Simulation summary

* gaseous [(CuCl)2]⁻, doublet, rearranged, anion of: copper monochloride dimer: ωB97X-D3(BJ) least positive Hirshfeld charge on one Cu atom -0.22 e, most positive Hirshfeld charge on one Cu atom 0.14 e, least positive Hirshfeld charge on one Cl atom -0.53 e, most positive Hirshfeld charge on one Cl atom -0.39 e, lowest Hirshfeld spin population on one Cu atom 0.07, highest Hirshfeld spin population on one Cu atom 0.85